{"formula": "MgZrRhAl", "sg": "F-43m", "xc": "PET-OMat-S (machine-learned potential)", "frequency of the lowest Γ-point optical mode (negative values denote imaginary frequencies) [cm⁻¹]": 154.6}
{"formula": "YTiF6", "sg": "Fm-3m", "xc": "r2SCAN+SOC", "near-Fermi-level density of states (DOS, window half-width ≈ 0.2 eV) [states/eV per atom]": 0.925, "largest atomic spin magnetic moment [Bohr magnetons]": 0.898, "maximum absolute local orbital moment [Bohr magnetons]": 0.080}
{"formula": "W3Ge2Si4", "sg": "C222", "xc": "rev-vdW-DF2", "remark": "doubtful: it includes the strain energy of another functional's geometry", "formation energy per atom [eV/atom]": -0.01}
{"formula": "CsSrH2F", "sg": "P4/mmm", "case": "+2% biaxial strain in the (001) plane", "xc": "OFR2", "volume per atom [Å^3/atom]": 22.5}
{"formula": "TiCu3", "sg": "Pmmn", "case": "-3% uniaxial strain along [010], other dimensions held", "xc": "r²SCAN", "frequency of the lowest Γ-point optical mode (negative values denote imaginary frequencies) [cm⁻¹]": 117.3}
{"formula": "Pb4CdTe5", "sg": "I4/m", "xc": "PET-MAD-S 1.6 (machine-learned potential)", "K0 [GPa]": 39}
{"formula": "MoIr5", "sg": "Cmmm", "case": "at 12 GPa", "xc": "PBEsol+DMFT", "calculated energy gap [eV]": 0.00}
{"formula": "InScO3", "sg": "Imma", "xc": "GW (G₀W₀@r2SCAN)", "calculated energy gap [eV]": 2.84}
{"formula": "La7Zn", "sg": "Fm-3m", "xc": "LAK", "remark": "doubtful: it includes the strain energy of another functional's geometry", "formation energy per atom [eV/atom]": 0.05}
{"formula": "Sc4In2CN", "sg": "P-3m1", "xc": "GGA-PBEsol", "near-Fermi-level density of states (DOS, window half-width ≈ 0.2 eV) [states/eV per atom]": 0.542, "G_Hill [GPa]": 65.04, "VRH Young's modulus [GPa]": 160.1, "C11 [GPa]": 199.6, "C12 [GPa]": 63.34, "C13 [GPa]": 42.95}
{"formula": "Ba2TlVO6", "sg": "Fm-3m", "xc": "GGA-PBEsol", "K0 [GPa]": 138}
{"formula": "TiTaC", "sg": "P2_1/m", "xc": "r2SCAN+SOC", "volume per atom [Å^3/atom]": 13.5}
{"formula": "Li4ZnAs2", "sg": "R-3m", "xc": "r²SCAN", "density ρ [g/cm^3]": 2.922, "nearest-neighbor distance averaged over all atoms [Å]": 2.483, "lattice parameter a [Å]": 4.483, "c lattice constant [Å]": 23.80, "average distance from the Li site to the atoms in its nearest-neighbour shell [Å]": 2.882}
{"formula": "KH", "sg": "P6_3/mmc", "xc": "RS-DDH", "calculated energy gap [eV]": 5.79}
{"formula": "SbTe5", "sg": "P2/m", "case": "+3% biaxial strain in the (001) plane", "xc": "HSEsol", "remark": "doubtful: the k-mesh, or the interpolation on it, may be too coarse", "near-Fermi-level density of states (DOS, window half-width ≈ 0.2 eV) [states/eV per atom]": 0.321}
{"formula": "K2ThBr6", "sg": "P-31m", "xc": "HSE06+D3(BJ)", "K0 [GPa]": 11}
{"formula": "Mg2HgZnTe3S", "sg": "Cm", "xc": "PBEsol+U", "volume per atom [Å^3/atom]": 29.3}
{"formula": "MoRhCu2", "sg": "P4/mmm", "xc": "GGA-PBEsol", "frequency of the lowest Γ-point optical mode (negative values denote imaginary frequencies) [cm⁻¹]": 131.7}
{"formula": "Rb2AuI", "sg": "P4/mmm", "xc": "GGA-PBEsol", "K0 [GPa]": 14}
{"formula": "BaPtInSn2", "sg": "Imm2", "xc": "LDA (VWN)", "near-Fermi-level density of states (DOS, window half-width ≈ 0.2 eV) [states/eV per atom]": 0.421}
{"formula": "Sn6SiGe3", "sg": "R3m", "xc": "PET-OMAD-S (machine-learned potential)", "polycrystalline transverse sound velocity [km/s]": 2.004, "Debye temperature (elastic) [K]": 216.0}
{"formula": "Mo2Ge", "sg": "P4/nmm", "case": "on the lattice of Ti2Ge", "xc": "vdW-DF2", "calculated energy gap [eV]": 0.00}
{"formula": "chalcopyrite LiGaSe2", "xc": "LDA", "frequency of the lowest Γ-point optical mode (negative values denote imaginary frequencies) [cm⁻¹]": 65.35}
{"formula": "K3H2F", "sg": "Immm", "case": "at 1.5 GPa", "xc": "DD-PBE0", "calculated Eg (direct) [eV]": 7.271}